Computed values

free-standing slab model of the (011) surface of polar orthorhombic Pmn2_1 HfO2 containing 5 cation layers, indexed on a 3.4 × 5.1 × 3.8 Å cell, at -3% biaxial strain, bare, faces named by its polarization as cut by r²SCAN+rVV10 (remark: not checked against measurements) → ΔE_bulk of the parent crystal at the same strain vs. the strain-free m-phase (P21/c) 192.7 meV per cation
α-cristobalite SiO2(101) with 4.9 single silanols per nm², etch step (*O)SnF3 + H2O(g) → *OH + SnF3(OH)(g) (H2O breaking the last Sn-O back bond; once the site has reacted with 2 HF; Sn in place of the reacting Si atom; the site also has a dative bond to *OH), 1.63 nm² cell by HSE06-D3(BJ)//r²SCAN+rVV10 with a ωB97M-V cluster correction (remark: not checked against measurements) → adsorption energy E_ads before reaction (negative = exothermic) -0.91 eV
the reaction Si2H6* → 2 SiH3* on Ru(10-15) precovered with 5.9 Si per nm², 1.35 nm² cell by harmonic transition-state theory on r²SCAN+rVV10//rev-vdW-DF2 (remark: the same calculation in rev-vdW-DF2 missed its lab check on clean surfaces' barriers; an adsorbate has partly split; an adsorbed state may be short-lived; it may split as it lands) → log10 of the forward rate constant in s⁻¹ at 200 °C 10.0, log10 of the forward rate constant in s⁻¹ at 300 °C 10.5, log10 of the forward rate constant in s⁻¹ at 400 °C 10.8
initially clean monoclinic WO3(001) with 5.5 HCl per nm² adsorbed, 1.08 nm² supercell by rev-vdW-DF2//r²SCAN+rVV10 → surface-modification-induced change in vacuum level relative to the electrostatic potential at the slab center -0.15 eV
elementary step Ir(acac)(CO)2* → Ir(CH3C(O)CC(CH3)O)(CO)2* + H* on Al-precovered Ir(111) (11.2 Al/nm²), 1.61 nm² cell, acac: acetylacetonate by harmonic transition-state theory on rev-vdW-DF2 (remark: this method missed its lab check on clean surfaces' barriers; the surface itself rearranges; a bond is so stretched that an adsorbate may be little more than its pieces; the layer rearranges into a higher form than its reference, and a lower one may exist; it may split as it lands; the barrier may be far too high, as the path may not begin at the reactant's lowest pose; the search may have missed a lower arrangement of the layer; the barrier may be too low, as DFT didn't follow the whole path; may be too fast, as any rise to the separated fragments isn't counted) → log10 of the forward rate constant in s⁻¹ at 200 °C 0.7, log10 of the forward rate constant in s⁻¹ at 300 °C 2.8, log10 of the forward rate constant in s⁻¹ at 400 °C 4.2
bare β-Ga2O3(010), surface Ga atom (bonded to 3 O, and to Cl of the adsorbate; 0.1 Å below the adsorbate-free surface's top heavy atom; one of 2 alike) beside the adsorbed product of the step TiCl4 → TiCl3* + Cl*, coverage 0.73 per nm² by r²SCAN on r²SCAN+rVV10 geometries (remark: the surface is metastable, as it has a lower form; the product may have lower forms) → Bader atomic charge q(Ga) in the electronic ground state 1.83 e, Ga Bader charge (core-hole state, incl. hole charge) 2.17 e, range of initial-state Ga 2p3/2 core-level shifts among like atoms (max − min) 0.37 eV